Simulation summary

We ran rev-vdW-DF2 on Cu2Sb2SeSTe2 [P2/m] and found that its formation energy is -0.11 eV per atom. We ran DFT-HSE06 on Rh12CoNi3 [P4/mmm] and found that its formation energy is -0.06 eV per atom. We ran DFT-PBEsol on Co3Cu2 [R-3m, no. 166] and found that its formation energy is 0.10 eV per atom. We ran LAK on La2IrRu2Ni [C2/m, no. 12] (remark: doubtful: it includes the strain energy of another functional's geometry) and found that its formation energy is -0.36 eV per atom. We ran SevenNet-0 (machine-learned potential) on Ti5Pd3 [P4/mmm, no. 123] (remark: doubtful: it relaxed to a cell whose proportions differ from the given one's by over 8%) and found that its formation energy is -0.53 eV per atom. We ran DFT (LDA) on CrMoCN [P3m1, no. 156] (remark: doubtful: it includes the strain energy of another functional's geometry) and found that its formation energy is -0.47 eV per atom. We ran DFT-HSE06 on MgZr2N3 [Pnma, no. 62] (remark: doubtful: it includes the strain energy of another functional's geometry) and found that its formation energy is -1.62 eV per atom. When V3Al2C [P4132] is calculated with PET-MAD-S 1.6 (machine-learned potential), the formation energy is -0.47 eV per atom. We ran rVV10 on a sheet of TaSnSe4 [C2/m] (1 layer) and found that its formation energy is -0.39 eV per atom. When Sr3AsBi [Pmmn, no. 59] is calculated with DFT-r2SCAN, the formation energy is -1.24 eV per atom. When Ni2InSn2 [Pmmn, no. 59] is calculated with r²SCAN+rVV10, the formation energy is -0.14 eV per atom. When FeNi2 [I4/mmm, no. 139] is calculated with PET-OMat-S (machine-learned potential), the formation energy is -0.05 eV per atom. We ran OFR2 on Sc3In2AlN6 [Amm2] (remark: doubtful: it includes the strain energy of another functional's geometry) and found that its formation energy is -1.21 eV per atom. We ran DFT-r2SCAN on Ag3Cd2BiO6 [C2/m] and found that its formation energy is -0.81 eV per atom. We ran DFT-PBEsol on CuSbSe [P2_13, no. 198] and found that its formation energy is -0.10 eV per atom. When HfZrTaWSi2 [Pmn2_1, no. 31] is calculated with DFT-r2SCAN, the formation energy is -0.75 eV per atom. When MnAl5 [P6_322, no. 182] is calculated with PET-OMat-S (machine-learned potential), the formation energy is -0.13 eV per atom. When BaMgAuZn [R3m, no. 160] is calculated with DFT-r2SCAN, the formation energy is -0.46 eV per atom. When Be6NiZn [R-3m, no. 166] is calculated with DFT-r2SCAN, the formation energy is -0.08 eV per atom. We ran DFT-PBEsol on Al5P2Sb3 [I-4m2] and found that its formation energy is -0.24 eV per atom. When BaSrPt2Al12 [I4/mmm, no. 139] is calculated with DFT-r2SCAN, the formation energy is -0.55 eV per atom. We ran LAK on BaPb2Zr3O9 [C2, no. 5] (remark: doubtful: it includes the strain energy of another functional's geometry) and found that its formation energy is -3.10 eV per atom. We ran PET-OMat-S (machine-learned potential) on TaSn2SSe5 [Cm] (remark: doubtful: it includes the strain energy of another functional's geometry) and found that its formation energy is -0.47 eV per atom. We ran r²SCAN+rVV10 on CdSnSCl2 [Cmcm, no. 63] and found that its formation energy is -1.10 eV per atom. We ran AM05 on MgMnPd6 [I4mm, no. 107] (remark: doubtful: it includes the strain energy of another functional's geometry) and found that its formation energy is -0.30 eV per atom. When Hf2TaCo4Ge2Si2 [Imm2] is calculated with DFT-HSE06 (remark: doubtful: it includes the strain energy of another functional's geometry), the formation energy is -0.50 eV per atom. We ran r²SCAN+SOC on Zr4SnC2Sb [P-6m2, no. 187] and found that its formation energy is -0.92 eV per atom. When Ni2Sn [P6_3/mmc, no. 194] is calculated with DFT-PBEsol, the formation energy is -0.20 eV per atom. We ran DFT-PBEsol on ScFeGe [I4/mmm, no. 139] and found that its formation energy is -0.64 eV per atom. We ran DFT (LDA) on BiGaO3 [Pmc2_1, no. 26] (remark: doubtful: it includes the strain energy of another functional's geometry) and found that its formation energy is -1.66 eV per atom. When ErCu2Si2 [I4/mmm, no. 139] is calculated with PET-OMat-S (machine-learned potential), the formation energy is -0.58 eV per atom. When LuLi4Ag [P6/mmm, no. 191] is calculated with r²SCAN+D3(BJ)+SOC (remark: doubtful: it includes the strain energy of another functional's geometry), the formation energy is 0.02 eV per atom.